{"formula": "ordered Na0.5Li0.5Ga2", "sg": "#71", "xc": "r2SCAN+rVV10", "bulk modulus B [GPa]": 47}
{"formula": "CrMoO6 (chromium molybdenum oxide)", "sg": "#14", "xc": "r2SCAN+rVV10", "magnetic moment per atom [Bohr magnetons per atom]": 0.00}
{"formula": "Sc2PdSb2 (scandium palladium antimonide)", "sg": "#160", "xc": "r2SCAN+rVV10", "formation energy from the elements [eV per atom]": -1.07}
{"formula": "proustite (Ag3AsS3)", "experiment": "electronic permittivity 7.45 (proustite, in the basal plane, 295 K)", "xc": "DFT (r2SCAN)", "r2SCAN-calculated ε_inf": 7.96}
{"formula": "YBiO4 (yttrium bismuth oxide)", "sg": "#13", "xc": "DFT (r2SCAN)", "shear elastic modulus [GPa]": 42, "E [GPa]": 115}
{"formula": "Zr7Ga4C5", "sg": "P-3m1", "case": "(10-10) surface", "xc": "DFT (r2SCAN)", "remark": "perhaps lowered by a distortion", "surface energy per unit area [J/m²]": 1.51}
{"formula": "Ir3MgGeSb", "sg": "#62", "case": "ISPIN = 1", "xc": "DFT (r2SCAN)", "mass density [g/cm³]": 12.96, "E_coh per atom [eV per atom]": 5.15, "N(E_F) [per eV per atom]": 0.348}
{"formula": "U18Zr12C29", "sg": "Pm", "case": "no spin", "xc": "DFT (r2SCAN)", "mass density [g/cm³]": 11.16, "E_coh per atom [eV per atom]": 7.09, "N(E_F) [per eV per atom]": 0.782}
{"formula": "Cu2NiIn", "sg": "Cmcm", "xc": "DFT (r2SCAN)", "average volume per atom [Å3/atom]": 13.3}
{"formula": "Pb2HfO4 (lead hafnium oxide)", "sg": "#135", "xc": "a calculation of effective masses (r2SCAN on HSE06's structure, without spin-orbit coupling)", "splitting between the top two valence bands at the VBM [eV]": 0.10}
{"formula": "CuTa8Mo7O32 (copper tantalum molybdenum oxide)", "sg": "#69", "xc": "r2SCAN+U", "remark": "the magnetic order is undecided", "largest site-resolved magnetic moment [μ_B]": 1.74, "magnetic polarization J [T]": 0.06}
{"formula": "Li3AlO3", "sg": "C2221", "xc": "DFT (r2SCAN)", "mass density [g/cm³]": 2.49, "E_hull (compound itself excluded from the hull) [meV/atom]": 87, "E_coh per atom [eV per atom]": 4.88}
{"formula": "ZrCl4", "sg": "P21212", "xc": "r2SCAN+rVV10", "magnetic moment per atom [Bohr magnetons per atom]": 0.00}
{"formula": "NdCuCl4", "sg": "I41/a", "xc": "hybrid DFT (HSE06)", "remark": "4f levels left out", "calculated min. direct gap [eV]": 3.93}
{"formula": "LaY(BO3)2", "sg": "Pmn21", "xc": "hybrid DFT (HSE06)", "calculated min. direct gap [eV]": 6.51}
{"formula": "Hg2K4PoSe", "sg": "#38", "xc": "hybrid DFT (HSE06)", "calculated min. direct gap [eV]": 0.33, "calculated E_g (with SOC) [eV]": 0.00}
{"formula": "CdIr5NiMgB2", "sg": "#65", "xc": "r2SCAN+U", "calculated bandgap energy [eV]": 0.00}
{"formula": "cubic double perovskite OsBa2NaO6", "experiment": "saturation moment per atom 0.02 μB (double perovskite)", "xc": "DFT (r2SCAN)", "magnetic moment per atom [Bohr magnetons per atom]": 0.10}
{"formula": "layered perovskite Nb2Ca2O7", "sg": "#4", "xc": "DFT (r2SCAN)", "bulk modulus B [GPa]": 124}
{"formula": "intermetallic PdPtTl2", "sg": "#63", "xc": "DFT (r2SCAN)", "mass density [g/cm³]": 14.68, "E_coh per atom [eV per atom]": 3.61, "N(E_F) [per eV per atom]": 0.292}
{"formula": "Zr2VSi2 (zirconium vanadium silicide)", "sg": "#127", "xc": "DFT (r2SCAN)", "mass density [g/cm³]": 5.62, "E_hull (compound itself excluded from the hull) [meV/atom]": 57, "E_coh per atom [eV per atom]": 5.90, "N(E_F) [per eV per atom]": 0.55}
{"formula": "LaMoB4 (lanthanum molybdenum boride)", "sg": "#55", "xc": "DFT (r2SCAN)", "bulk modulus B [GPa]": 195}
{"formula": "SbAsSeS2", "sg": "#4", "xc": "r2SCAN+D4", "mass density [g/cm³]": 4.34, "E_hull (compound itself excluded from the hull) [meV/atom]": 8}
{"formula": "V3As2O9", "sg": "#100", "xc": "r2SCAN+U", "calculated min. direct gap [eV]": 2.61}